[DFT-r2SCAN] Si(001)/HfSi2(010) heterointerface with As atoms occupying Si sites, 2D concentration of 0.42×10¹⁴ atoms per cm² (remark: the contact is strongly strained; an idealized interface; this method failed its lab check): segregation energy (from the interior of Si) = -0.79 eV, segregation energy (from the interior of HfSi2) = -0.07 eV
[DFT-r2SCAN] substitutional B on the Ga or In site at the In0.5Ga0.5As/InP(001) heterointerface, 2D concentration of 0.72×10¹⁴ atoms per cm²: segregation energy (from the interior of InP) = -0.10 eV, segregation energy (from the interior of In0.5Ga0.5As) = -0.29 eV, shift of the band offsets (In0.5Ga0.5As less InP) = 0.00 eV